DFT results

When Co₃SnO₈ in P6₃mc, hexagonal is calculated with r2SCAN+U, the magnetisation is 0.28 T.

When Li₄CoCrO₆ in C2, monoclinic is calculated with r2SCAN+U, the magnetisation is 0.36 T.

We ran r2SCAN on Ca2Al3Si3O13 in P21/m and found that its magnetisation is 0.052 T.

When Ba₃O₂(AsO₄) in Cmc2₁, orthorhombic is calculated with r2SCAN, the magnetisation is 0.059 T.